Simulation summary

| Crystal | System | Method | Result |
|---|---|---|---|
| gaseous Te(SMe)2⁻ | doublet, anion of: bis(methanethiolato)tellurium | ωB97X-D3(BJ) | tellurium–sulfur distance (centre to ligand) 2.559 Å; angle between two Te–S bonds 148 degrees |
| gaseous TeS | name: tellurium monosulfide | ωB97X-D3(BJ) | d(Te–S) 2.198 Å |